DFT-PBEsol gives titanium orthosilicate (C2/m) a hole eff. mass (directional harmonic avg.) of 1.972 m_0.
DFT-PBE gives NaScPBr (R3m) (remark: doubtful) a hole eff. mass (directional harmonic avg.) of 1.822 m_0.
DFT-r2SCAN predicts that NaLaSn2O6 (I-42m) (remark: doubtful) has a hole eff. mass (directional harmonic avg.) of 1.711 m_0.
DFT (LDA) predicts that Sn3S2Se4 (P-3m1) has a hole eff. mass (directional harmonic avg.) of 0.505 m_0.
DFT-PBEsol predicts that Sc2AlGaO6 (Cm) (remark: doubtful) has a hole eff. mass (directional harmonic avg.) of 2.149 m_0.
mBJ predicts that beta-tin monosulfide (ε = +2.4% along [001], all other strain components zero) (remark: doubtful) has a hole eff. mass (directional harmonic avg.) of 0.189 m_0. As measured, unstrained SnS (orthorhombic, Pnma) has a hole mass of 0.95 m_e (density-of-states).
r²SCAN+rVV10 predicts that Mg2Pd3O8 (P63mc) (+1.12% shear strain between [1-100] and [0001]) (remark: doubtful: the k-points may have missed a band edge, or a crossing of bands) has a hole eff. mass (directional harmonic avg.) of 4.055 m_0.
PBE+U predicts that Pb3ZrTi2O9 (Cmm2) has a hole eff. mass (directional harmonic avg.) of 0.590 m_0.
DFT-r2SCAN predicts that Pb2TiSnO6 (I4/m) (remark: doubtful) has a hole eff. mass (directional harmonic avg.) of 0.945 m_0.
DFT-r2SCAN gives Y2ScInN4 (P2/m) a hole eff. mass (directional harmonic avg.) of 0.455 m_0.
DFT-PBE gives cubic perovskite AlBiO3 (Pm-3m) (at 5 GPa) (remark: doubtful) a hole eff. mass (directional harmonic avg.) of 1.270 m_0.
DFT-PBE predicts that bismuth niobate (P-4m2) has a hole eff. mass (directional harmonic avg.) of 0.682 m_0.
DFT-r2SCAN predicts that Sn5ZnO6 (Cm) has a hole eff. mass (directional harmonic avg.) of 0.958 m_0.
DFT (LDA) predicts that CdBe2N2 (P-3m1) has a hole eff. mass (directional harmonic avg.) of 0.648 m_0.
DFT (LDA) predicts that Ge2Si (Imm2) has a hole eff. mass (directional harmonic avg.) of 0.133 m_0.
DFT-PBEsol predicts that Cs3LuCl3Br3 (R3m) (at a pressure of 1 GPa) has a hole eff. mass (directional harmonic avg.) of 2.232 m_0.
DFT-PBE gives Hf2ZrO6 (P-3m1) (keeping the Hf2TiO6 lattice) a hole eff. mass (directional harmonic avg.) of 0.707 m_0.
DFT-PBEsol gives MnTi2SnO6 (R3) a hole eff. mass (directional harmonic avg.) of 2.240 m_0 and a largest atomic spin magnetic moment of 4.328 Bohr magnetons.
DFT-PBEsol gives SrPbHf2S6 (Amm2) a hole eff. mass (directional harmonic avg.) of 0.407 m_0.
DFT-r2SCAN predicts that In3AlP2As2 (Cm) ((001) in-plane biaxial strain of +2%) has a hole eff. mass (directional harmonic avg.) of 0.163 m_0.
AM05 gives HZO (Pmmn) (-0.5% [100] uniaxial strain) (remark: doubtful) a hole eff. mass (directional harmonic avg.) of 1.125 m_0.
DFT-PBEsol predicts that Ba2TiOF6 (Cc) (-3% [010] uniaxial strain) (remark: doubtful) has a hole eff. mass (directional harmonic avg.) of 1.550 m_0.
DFT-r2SCAN gives Al2B3N3P2 (Cm) (at 20 GPa) (remark: doubtful) a hole eff. mass (directional harmonic avg.) of 0.430 m_0.
DFT-PBEsol gives CdZnSe2 (P63mc) (-1.5% biaxial strain in the (0001) plane) a hole eff. mass (directional harmonic avg.) of 0.187 m_0, a total energy per atom referenced to zero strain of 3.881 meV/atom and an average in-plane normal stress (+ tensile, − compressive) of -1.514 GPa.